Ba2PdSe (R-3m); B1WC; theoretical band gap: 1.44 eV
ordered CaMg1.5Cd0.5Sb2 (Cm); PET-OMAD-S (machine-learned potential); transverse speed of sound in a polycrystal: 2.366 km/s; elastic Debye temperature: 258.4 K
ordered HgS0.5Se0.25Te0.25 (Cm), at the lattice parameters of Cd4S2SeTe; PBEsol; mean distance to the nearest neighbour: 2.574 Å; mean distance from the Hg site to its 4 nearest neighbours: 2.629 Å
SnGe4Si (P3m1); PBEsol; formation energy: 0.06 eV/atom
Ca2ScAg3 (P4/mmm); PBEsol; volume: 22.4 Å³/atom
Ta3AsP2 (P-6m2); PBEsol (remark: doubtful); phonon-limited resistivity at 300 K: 20.6 μΩ cm
NbTaW (Imma); r2SCAN (remark: without LO-TO splitting); highest zone-center phonon frequency: 286 cm-1
Li3BrICl (Cc), -0.75% biaxial strain in the (100) plane; HSE06; theoretical smallest direct gap: 5.478 eV
SrCdF4 (Cmc21); SevenNet-l3i5 (machine-learned potential); formation energy: -3.05 eV/atom
AlB3N4 (P-43m); PBEsol; Poisson's ratio (Hill average): 0.196; Vickers hardness (empirical estimate): 36.58 GPa; longitudinal speed of sound in a polycrystal: 13.64 km/s; transverse speed of sound in a polycrystal: 8.393 km/s; elastic Debye temperature: 1444 K
Pd5Ag3 (Cmmm), +1.6% [010] uniaxial strain; HISS; density of states within about 0.2 eV of the Fermi level: 0.381 states/eV per atom; energy relative to the unstrained cell: 1.110 meV/atom; uniaxial stress, positive in tension: 1.575 GPa
In8SnPb (C2/m); HSE06; theoretical band gap: 0.00 eV
HfTaV2Ge2 (P4mm); SCAN+rVV10; volume: 15.4 Å³/atom
yttrium niobate (P2/c); PET-OMat-S (machine-learned potential); elastic Debye temperature: 485.7 K
ordered Hg0.8Zn0.2Se0.8Te0.2 (Imm2); MACE-MPA-0 (machine-learned potential); volume: 30.8 Å³/atom
Rb2Cd2H4ClF (I4/mmm); PET-MAD-S 1.6 (machine-learned potential); elastic constant C44: 15.77 GPa; Poisson's ratio (Hill average): 0.274; longitudinal speed of sound in a polycrystal: 3.983 km/s; transverse speed of sound in a polycrystal: 2.223 km/s; elastic Debye temperature: 282.7 K